Calculated properties

Q: What does r2SCAN give for the (100) ordered In$_{0.4}$Al$_{0.6}$P$_{0.6}$As$_{0.4}$ surface (space group Imm2) (film thickness 8.1 Å)?
A: The surface formation energy is 0.79 J/m².

Q: What does PBEsol give for the (10$\bar{1}$0) Cu$_{4}$PtCo surface (space group P$\bar{3}$m1) (film thickness 4.5 Å)?
A: The surface formation energy is 1.99 J/m².

Task: estimate the rVV10 result for the (10$\bar{1}$0) ordered Sc$_{0.5}$Ga$_{0.5}$N surface (space group R$\bar{3}$m) (film thickness 5.4 Å) (remark: doubtful: it includes the strain energy of another functional's geometry).
Answer: surface formation energy 1.60 J/m²

Q: What does EAM (force field) give for the (110) surface of TaWMo2 (space group P4/mmm) (9.0 Å film)?
A: The surface formation energy is 2.26 J/m².

Task: estimate the PET-OMat-S (machine-learned potential) result for the (11$\bar{2}$0) PbCdEu surface (space group P6$_{3}$mc) (film thickness 10.0 Å).
Answer: surface formation energy 0.58 J/m²

Task: estimate the MS1 result for the (001) surface of Mg2ZnO3 (space group P4/nmm) (12.7 Å film) (remark: doubtful: it includes the strain energy of another functional's geometry).
Answer: surface formation energy 0.60 J/m²

Task: estimate the PET-OMat-S (machine-learned potential) result for the (100) Ga$_{2}$InN$_{2}$As surface (space group Imm2) (film thickness 5.2 Å).
Answer: surface formation energy 0.78 J/m²

Q: What does MACE-MPA-0 (machine-learned potential) give for the (10$\bar{1}$0) ordered ZrNi$_{2}$In$_{0.5}$Ga$_{0.5}$ surface (space group P$\bar{3}$m1) (film thickness 10.8 Å)?
A: The surface formation energy is 2.00 J/m².